Simulation summary

| Formula | Space group | Case | Method | Remark | Result |
|---|---|---|---|---|---|
| LiAg2Ga | Fm-3m | (110) surface, 6.6 Å film | PET-MAD-S 1.6 (machine-learned potential) | - | surface energy σ 0.82 J/m² |
| SnSb$_{2}$Te$_{4}$ | - | Bi-for-Sn substitution (Bi$_{Sn}$) in a sheet, under +1% of biaxial strain in its plane, 1 in 4 | HSE06 | doubtful | net spin magnetic moment per cell 0.000 μB; highest spin magnetic moment among all atomic sites 0.000 μB |
| TiSiO$_{4}$ | Pmn2$_{1}$ | - | SevenNet-l3i5 (machine-learned potential) | - | arithmetic mean of the Voigt and Reuss shear moduli 129.9 GPa; aggregate Young's modulus Y (VRH) 326.3 GPa; polycrystalline Poisson's ratio ν (Hill average) 0.256; longitudinal sound velocity v$_{l}$ (polycrystalline) 9.776 km s⁻¹; aggregate shear-wave velocity V$_{S}$ 5.600 km s⁻¹; elastic-constant Debye temperature T$_{D}$ 879.2 K |
| chalcopyrite-type ZnGeP$_{2}$ | - | neutral Ge-on-P antisite defect (Ge$_{P}$), 40-atom cell | r²SCAN | - | average outward displacement of the defect's nearest neighbors 0.064 Å; maximum host-atom displacement 0.120 Å |